Simulation summary

crystal; space group; case; functional; remark; result
Ge-I; -; substitutional Cu, net magnetization 1 μB (q = 0), 2 μB (q = -1); DFT (r2SCAN); "the spin is unsure; depends on the cell's size; such energies were too low in their lab check"; "vertical emission energy if radiative (electron capture at charge 0) 0.33 eV; vertical photoionization energy (electron release from charge -1) 0.35 eV; vertical emission energy if radiative (hole capture at charge -1) 0.09 eV; vertical photoionization energy (hole release from charge 0) 0.12 eV"
m-HfO2; -; B interstitial, overall spin moment 1 μB when the defect charge is +2, 0 μB when it is +1, metastable arrangement when it is +2; hybrid DFT (HSE06); "one charge is never the lowest (negative U); the host also self-traps holes; such energies were too low in their lab check"; "vertical emission energy if radiative (hole capture at charge +1) 1.57 eV; vertical photoionization energy (hole release from charge +2) 4.41 eV"
wurtzite OZn; -; N interstitial, net magnetization 0 μB (q = +3), 1 μB (q = +2); HISS; "the same atoms are lower as another defect; one charge is never the lowest (negative U); such values missed their lab check"; "vertical emission energy if radiative (electron capture at charge +3) 0.72 eV; vertical photoionization energy (hole release from charge +3) 2.74 eV"
sapphire (Al2O3); -; Fe incorporated on the Al sublattice, net magnetization 3 μB (q = +2), 2 μB (q = +1); hybrid DFT (HSE06); such energies were too low in their lab check; "vertical emission energy if radiative (electron capture at charge +2) 6.64 eV; vertical photoionization energy (hole release from charge +2) 1.47 eV"
zinc blende InP; -; Ir incorporated on the In sublattice, net magnetization 2 μB (q = 0), 3 μB (q = -1); DD-r2SCAN; "the spin is unsure; such values missed their lab check"; "vertical emission energy if radiative (electron capture at charge 0) 0.26 eV; vertical photoionization energy (electron release from charge -1) 0.59 eV; vertical emission energy if radiative (hole capture at charge -1) 0.89 eV; vertical photoionization energy (hole release from charge 0) 1.22 eV"
baddeleyite (O2Zr); -; Ru incorporated on the Zr sublattice, overall spin moment 1 μB when the defect charge is -3, 0 μB when it is -4, metastable arrangement when it is -4; HISS; "one charge is never the lowest (negative U); it has rearranged away from the named sites; the host also self-traps holes; such values missed their lab check"; vertical emission energy if radiative (hole capture at charge -4) 4.97 eV
low quartz (O2Si); -; Re incorporated on the Si sublattice, overall spin moment 1 μB when the defect charge is 0, 2 μB when it is -1, metastable arrangement when it is -1; DD-r2SCAN; "a lower electronic state was found; such values missed their lab check"; "vertical emission energy if radiative (electron capture at charge 0) 1.64 eV; vertical photoionization energy (electron release from charge -1) 4.66 eV; vertical emission energy if radiative (hole capture at charge -1) 5.92 eV; vertical photoionization energy (hole release from charge 0) 8.94 eV"
wurtzite GaN; -; W incorporated on the Ga sublattice, net magnetization 0 μB (q = +3), 1 μB (q = +2); DD-r2SCAN; such values missed their lab check; "vertical emission energy if radiative (electron capture at charge +3) 1.39 eV; vertical photoionization energy (electron release from charge +2) 2.73 eV; vertical emission energy if radiative (hole capture at charge +2) 0.96 eV; vertical photoionization energy (hole release from charge +3) 2.30 eV"
zinc blende Si0.5Ge0.5; -; Rh incorporated on the Si sublattice, ordered-alloy cell, N↑ − N↓ equivalent to 0 μB with defect charge +1 and 1 μB with defect charge 0; DFT (r2SCAN); "the same atoms are lower as another defect; such energies were too low in their lab check"; "vertical emission energy if radiative (electron capture at charge +1) 0.38 eV; vertical photoionization energy (electron release from charge 0) 0.53 eV; vertical emission energy if radiative (hole capture at charge 0) 0.24 eV; vertical photoionization energy (hole release from charge +1) 0.39 eV"
beta-Si3N4; P63/m; As on N's site, on the N site with 3 Si neighbours at a mean 1.74 Å, net spin 1 μB at charge +1 and 0 μB at charge 0, in a metastable form at charge +1; DD-r2SCAN; "one charge is never the lowest (negative U); such values missed their lab check"; "vertical emission energy if radiative (electron capture at charge +1) 4.06 eV; vertical photoionization energy (electron release from charge 0) 6.63 eV; vertical emission energy if radiative (hole capture at charge 0) 0.32 eV; vertical photoionization energy (hole release from charge +1) 2.89 eV"
2H-AlN; -; C interstitial, overall spin moment 1 μB when the defect charge is -1, 0 μB when it is -2, metastable arrangement when it is -2; HISS; such values missed their lab check; "vertical emission energy if radiative (electron capture at charge -1) 0.21 eV; vertical photoionization energy (electron release from charge -2) 2.51 eV; vertical emission energy if radiative (hole capture at charge -2) 4.11 eV; vertical photoionization energy (hole release from charge -1) 6.41 eV"
monoclinic Ga2O3; -; Tc incorporated on the Ga sublattice, 6-fold O-coordinated Ga site, mean distance 2.00 Å, total magnetic moment 1 μB for q = +3 and 2 μB for q = +2, metastable configuration for q = +3; hybrid DFT (HSE06); such energies were too low in their lab check; vertical emission energy if radiative (electron capture at charge +3) 3.00 eV